First-principles data

a-InGaZnO₄ terminated by OH at an areal density of 6.9 nm⁻², band of the Ga-O stretch of OH bonded to Ga (one mode per cell) at the reacting site before the step O-H* + SiH3(NiPr2) → O-SiH3* + HNiPr2, 1.2 nm² cell by DFT (PBEsol) (remark: one small patch, and a learned potential made the glass) => mean bond length ⟨r⟩ of the stretching bonds 1.785 Å
gaseous GaMe3(thf)⁺, doublet, cation of: trimethyl(tetrahydrofuran)gallium by ωB97X-D3(BJ) => min. Ga-C distance (centre to ligand) 1.941 Å, longest Ga(center)–C(ligand) distance 2.412 Å, gallium–oxygen distance 1.988 Å, smallest C–Ga–C bond angle 98 deg, maximum C-Ga-C angle 144 deg, smallest ∠(C–Ga–O) 94 deg
reaction Rh(EtCp)(chd)* → Rh(EtCp)* + chd* on Rh(211) precovered with 1.1 (EtCp) per nm², 1.78 nm² cell, chd: 1,3-cyclohexadiene by r²SCAN+rVV10//rev-vdW-DF2 (remark: the same calculation in rev-vdW-DF2 missed its lab check on clean surfaces' barriers; DFT didn't follow the whole path; the slab's lower magnetic state isn't used) => transition-state energy referenced to the vapour-phase reactant -3.55 eV, E_TS(covered) − E_TS(clean), both relative to the gas phase 0.54 eV
Mo (Im3̄m), randomly distributed Zr_Mo substitutional defects, 12.0 per 100 lattice sites by DFT (PBEsol) => Fermi-level DOS per atom 0.55 states/(eV atom)
amorphous Ga-Zn oxide (Ga:Zn = 5:1), H atom (neighbours Ga at 1.62 Å (which has 3 O), Zn at 1.79 Å (3 O); nearest O at 2.56 and 2.64 Å) at an O vacancy with one H 2.2 Å away (charge -1; as H on metal; the missing O was bonded to 2 Ga and 1 Zn; the metals nearest to the vacant site are Ga at 1.6 Å, Ga at 1.7 Å, Zn at 2.4 Å, Ga at 3.0 Å and Ga at 3.1 Å) by DFT (r2SCAN) (remark: such values missed their lab check, which had only other elements; a learned potential made the glass; metals trap two of the electrons) => electric quadrupole coupling constant C_Q of the ²H nucleus 0.083 MHz, EFG tensor asymmetry 0.10
hydroxylated monoclinic HfO2(-111), with 2.3 terminal OH and 2.3 bridging OH per nm², Br atom (bonded to Hf of the surface; accepting an H bond from O) of reacted SiBr4 (split into Br3Si (on Hf and O) and Br (on Hf)), coverage 0.76 per nm² by r²SCAN+rVV10 (remark: other products may be lower) => adsorbate–substrate bond distance d(Br–Hf) 2.72 Å, H···A contact length of the accepted hydrogen bond (D = O) 2.22 Å, z − z(top heavy atom of the adsorbate-free surface) 1.0 Å
Cu (Fm3̄m), substitutional Mo-Ti pair (both on Cu sites), 108-site supercell, 4.41 Å apart, on lattice sites 4.37 Å apart, sharing 2 host neighbours by RPBE on rescaled r²SCAN geometries (remark: the same calculation in r2SCAN missed its lab check on indium's pairs in Cu and Ag; the interaction reaches far, so further shells and periodic images may matter) => E_b (positive if bound) 0.183 eV
amorphous In-Ga-Zn-O (In:Ga:Zn = 1:3:6), O atom (bonded to 1 In, 1 Ga and 2 Zn; 3.43 Å from the defect) at interstitial H (charge +1; as a hydroxyl; nearest metals Zn at 2.4 Å, Zn at 2.4 Å, Zn at 2.5 Å, Ga at 2.6 Å and Zn at 2.6 Å) by LAK on r²SCAN geometries (remark: such values missed their lab check; a learned potential made the glass) => ¹⁷O quadrupole coupling C_Q (eQV_zz/h) 2.47 MHz